Within the RPA on a reaction (on r²SCAN's orbitals), alpha-AgF₂ (reaction: release_F2) is found to have an energy to give off F2 by the RPA of 2.47 eV per molecule.